At the r2SCAN+rVV10 shifted to the HSE06 gap level, cubic double perovskite cesium silver indium bromide shows a long-wavelength refractive index of 2.02, an ε_inf of 4.06, an optical constant n at 589 nm of 2.16, a direct absorption onset at α = 1 μm⁻¹ of 2.24 eV, a calculated absorption onset energy minus bandgap of 0.96 eV and a direct absorption onset at α = 10 μm⁻¹ of 3.27 eV.